Calculated properties

Ag1 Na1 S4 Sn1 Zn1 in I-4, No. 82 / TASK / calculated direct band gap: 2.143 eV
F6 Rb1 Rh1 Sr1 in F-43m, No. 216 / MS2 / calculated direct band gap: 3.117 eV
PbTiSe3 in Amm2 / CAM-B3LYP / calculated direct band gap: 3.765 eV
InGa4Sb2As3 in Imm2 / TASK / calculated direct band gap: 0.490 eV